DFT results

Within r²SCAN+rVV10, antipolar orthorhombic Pbca HfO2 with an iron cation fraction of 6.25% and a compensating oxygen-vacancy concentration of 1.56% of O sites (no applied stress, one SQS realization with cell contents Hf30Fe2O63) is found to have a cell volume divided by the number of cation sites of 32.74 Å³ and a net spin magnetic moment of the simulation cell, parallel initial spins of 10 Bohr magnetons.
C-doped polar orthorhombic Hf0.5Zr0.5O2 (Pca2₁) with C on 12.5% of cation sites (no applied stress, one SQS realization with cell contents Hf14Zr14C4O64) was studied in r²SCAN+rVV10, where its cell volume divided by the number of cation sites equals 33.64 Å³ and its average anion off-centring along the polar direction, relative to the fluorite sites equals 0.278 Å.
Within r²SCAN+rVV10, vacancy-compensated Mg-doped Pca2₁ Hf0.5Zr0.5O2, Mg on 3.12% of cation sites and vacancies on 1.56% of O sites ((111) film, -1% biaxial strain, Zr16Hf15MgO63 SQS cell, homogeneous polarization switching via the tetragonal phase) is found to have a volume per cation site (TS) of 33.19 Å³ and a theoretical energy gap (at the transition state) of 4.43 eV.
Within r²SCAN+rVV10, tetragonal (P42/nmc) Hf0.25Zr0.75O2 with Ge on 3.12% of the cation sites (stress-free, one quasi-random Zr24Hf7GeO64 cell) is found to have a cell volume divided by the number of cation sites of 33.35 Å³.
Within r²SCAN+rVV10, monoclinic (P21/c) ZrO2 with Y on 6.25% of the cation sites and Ta on 6.25% of the cation sites (clamped to the polar phase's (001) plane at +2% biaxial strain, in its own lowest orientation, one quasi-random Zr28Y2Ta2O64 cell) is found to have a cell volume divided by the number of cation sites of 35.38 Å³ and an in-plane film stress, averaged over the two in-plane directions (tensile > 0) of 0.0 GPa.
Within r²SCAN+rVV10, wurtzite AlN with Zn on 8.33% of the cation sites and V on 4.17% of the cation sites (stress-free, one quasi-random Al42Zn4V2N48 cell) is found to have a cell volume divided by the number of cation sites of 21.05 Å³, a c-to-a ratio of 1.603 and an average internal parameter u of 0.3815.
Within r²SCAN+rVV10, polar orthorhombic (Pca21) HfO2 with Gd on 6.25% of the cation sites, Ce on 3.12% of the cation sites and compensating vacancies on 1.56% of the O sites (stress-free, one quasi-random Hf29Gd2CeO63 cell, lowest unconstrained path found for polarization reversal in 32 formula units) (remark: 4f levels left out) is found to have a volume per cation site (TS) of 33.81 Å³ and a theoretical energy gap (at the transition state) of 2.40 eV.
Within r²SCAN+rVV10, vacancy-compensated Sr-doped Pca2₁ HfO2, Sr on 3.12% of cation sites and vacancies on 1.56% of O sites ((001) film, -2% biaxial strain, one Hf31SrO63 SQS) is found to have a cell volume divided by the number of cation sites of 32.46 Å³, an average anion off-centring along the polar direction, relative to the fluorite sites of 0.297 Å and an in-plane film stress, averaged over the two in-plane directions (tensile > 0) of -9.9 GPa.
Within r²SCAN+rVV10, wurtzite GaN with Sr on 8.33% of the cation sites and Zr on 8.33% of the cation sites (stress-free, one quasi-random Ga40Sr4Zr4N48 cell) is found to have a cell volume divided by the number of cation sites of 24.51 Å³, a c-to-a ratio of 1.603 and an average internal parameter u of 0.3811.
Within r²SCAN+rVV10, charge-compensated Y/Sc co-doped polar orthorhombic HfO2 (Pca2_1) with Y on 3.12% and Sc on 3.12% of cation sites and vacancies on 1.56% of O sites (no applied stress, one SQS realization with cell contents Hf30YScO63) is found to have a cell volume divided by the number of cation sites of 33.34 Å³ and an average anion off-centring along the polar direction, relative to the fluorite sites of 0.272 Å.
Hf0.5Zr0.5O2 in the polar orthorhombic phase (space group Pca2_1, No. 29) with uncompensated V_O on 3.12% of O sites (fully relaxed at zero stress, one Hf16Zr16O62 special quasirandom structure, uniform switching path that exchanges the polar and spacer layers) was studied in r²SCAN+rVV10, where its volume per cation site (TS) equals 33.45 Å³ and its theoretical energy gap (at the transition state) equals 1.38 eV.
antipolar orthorhombic Hf0.5Zr0.5O2 (Pbca) with 6.25 cat.% La, 3.12 cat.% Ti and charge-compensating oxygen vacancies (1.56% of O sites) (no applied stress, one SQS realization with cell contents Zr15Hf14La2TiO63) was studied in r²SCAN+rVV10, where its cell volume divided by the number of cation sites equals 33.79 Å³.
polar orthorhombic (Pca21) HfO2 with Ga on 12.5% of the cation sites and Nb on 12.5% of the cation sites (stress-free, one quasi-random Hf24Ga4Nb4O64 cell, uniform polarization reversal through the tetragonal structure) was studied in r²SCAN+rVV10 (remark: the tetragonal structure is distorted), where its volume per cation site (TS) equals 33.02 Å³ and its theoretical energy gap (at the transition state) equals 3.55 eV.
scandium-doped zinc blende GaN, 66.7 at.% on the cation sublattice (no applied stress, one SQS realization with cell contents Sc32Ga16N48) was studied in r²SCAN+rVV10, where its cell volume divided by the number of cation sites equals 26.62 Å³.
Within r²SCAN+rVV10, wurtzite AlN alloyed with Zn and Ti at 16.7% and 16.7% of the cation sites, respectively ((0001) film, +2% biaxial strain, one Al32Zn8Ti8N48 SQS) is found to have a cell volume divided by the number of cation sites of 22.28 Å³, a c-to-a ratio of 1.531, an average internal parameter u of 0.3911 and an in-plane film stress, averaged over the two in-plane directions (tensile > 0) of 7.1 GPa.
Within r²SCAN+rVV10, yttrium-doped wurtzite AlN (16.7% of cation sites) (Al40Y8N48 SQS (one configuration), (0001) film strained biaxially by -1%, homogeneous +P to -P or reverse switching through the layered hexagonal structure) is found to have a volume per cation site (TS) of 20.99 Å³, a c/a ratio at the saddle point of 1.491 and a theoretical energy gap (at the transition state) of 2.75 eV.
Within r²SCAN+rVV10, P42/nmc-phase Hf0.5Zr0.5O2 whose cation sites are 6.25% Mg and whose O sites are 3.12% vacant, the vacancies compensating the dopant (no applied stress, one SQS realization with cell contents Hf15Zr15Mg2O62) is found to have a cell volume divided by the number of cation sites of 33.05 Å³.
lanthanum-doped wurtzite Al0.67Sc0.33N (8.33% of cation sites) ((0001) film under 0% biaxial strain, one quasirandom Al28Sc16La4N48 supercell, lowest of the unconstrained polarization-reversal paths found, 48 f.u. reversed) was studied in r²SCAN+rVV10, where its volume per cation site (TS) equals 24.89 Å³, its c/a ratio at the saddle point equals 1.557 and its theoretical energy gap (at the transition state) equals 2.77 eV.
polar orthorhombic (Pca21) ZrO2 with Y on 6.25% of the cation sites and Nb on 6.25% of the cation sites ((001) film at +2% biaxial strain, one quasi-random Zr28Y2Nb2O64 cell) was studied in r²SCAN+rVV10, where its cell volume divided by the number of cation sites equals 35.03 Å³, its average anion off-centring along the polar direction, relative to the fluorite sites equals 0.255 Å and its in-plane film stress, averaged over the two in-plane directions (tensile > 0) equals 7.5 GPa.
gadolinium-doped wurtzite GaN (41.7% of cation sites) (fully relaxed, one Ga28Gd20N48 SQS, uniform switching through the layered hexagonal (P6_3/mmc) structure) was studied in r²SCAN+rVV10 (remark: 4f levels left out), where its volume per cation site (TS) equals 28.22 Å³, its c/a ratio at the saddle point equals 1.338 and its theoretical energy gap (at the transition state) equals 1.41 eV.
Within r²SCAN+rVV10, zinc blende Zn0.67Mg0.33O with uncompensated vacancies on 6.25% of the O sites (no applied stress, one SQS realization with cell contents Zn32Mg16O45) is found to have a cell volume divided by the number of cation sites of 22.77 Å³.
indium-doped wurtzite AlN (8.33% of cation sites) ((0001) film, +2% biaxial strain, one Al44In4N48 SQS) was studied in r²SCAN+rVV10, where its cell volume divided by the number of cation sites equals 22.08 Å³, its c-to-a ratio equals 1.554, its average internal parameter u equals 0.3869 and its in-plane film stress, averaged over the two in-plane directions (tensile > 0) equals 8.5 GPa.
zinc blende AlN with Mg on 16.7% of the cation sites and Si on 16.7% of the cation sites (stress-free, one quasi-random Al32Mg8Si8N48 cell) was studied in r²SCAN+rVV10, where its cell volume divided by the number of cation sites equals 20.97 Å³.
Pca2₁ ZrO2 with La on 12.5% and Ta on 12.5% of the cation sites (stress-free, single Zr24La4Ta4O64 special quasirandom structure, lowest-barrier path found without constraints for polarization reversal in 32 formula units) was studied in r²SCAN+rVV10 (remark: the polar phase is strongly distorted), where its volume per cation site (TS) equals 35.65 Å³ and its theoretical energy gap (at the transition state) equals 4.19 eV.